Calculated properties

crystal & symmetry & functional & K$_{0}$ [GPa] \\
\hline
V$_{6}$Si$_{2}$AsSe$_{6}$ & P1 & r²SCAN & 32 \\